We ran r2SCAN on neutral interstitial Rh (Rh_i) in Ba2Rh [P-3m1] (Rh-rich environment, 36 atoms per supercell) (remark: doubtful: the cells may differ in a second way, such as a distortion that only some of them made, so their differences needn't come from the stated change) and found that its formation energy is 0.60 eV.
When the neutral Pd vacancy (VPd) (site 4 of 4) in AgAu2Pd9 [P4/mmm] (pure-element reservoirs, 24-atom supercell) is calculated with r2SCAN+D3(BJ)-ATM, the formation energy is 1.22 eV.
We ran SevenNet-0 (machine-learned potential) on the neutral O vacancy (VO) (site 4 of 4) in GeO8Si2Zn2 [P-1] (pure-element reservoirs, 26-atom supercell) and found that its formation energy is 3.71 eV.
We ran PBEsol on the neutral S vacancy (VS) (3-fold site) in Rh3S8 [R-3] (Rh-rich environment, 33 atoms per supercell) and found that its formation energy is 1.01 eV.
When the neutral Zn vacancy (VZn) in La2PdZn [P21/m] (pure-element reservoirs, 32-atom supercell) is calculated with HSE06 (remark: doubtful: it includes the strain energy of another functional's geometry), the formation energy is 0.86 eV.
When a neutral Li-on-Nb antisite in LiBa3Nb2O9 [P-3m1] (30-atom cell, from the pure elements) is calculated with OFR2 (remark: doubtful: it includes the strain energy of another functional's geometry), the formation energy is 12.26 eV.
We ran PET-MAD-S 1.6+D3(BJ) (machine-learned potential) on the neutral In vacancy (VIn) (site 1 of 2) in As7B2GaIn4 [Imm2] (pure-element reservoirs, 28-atom supercell) and found that its formation energy is 2.91 eV.
We ran PBEsol on a neutral Ga vacancy (site 1 of 2) in MgPt12Ga3 [P4/mmm] (32-atom cell, from the pure elements) and found that its formation energy is 2.89 eV.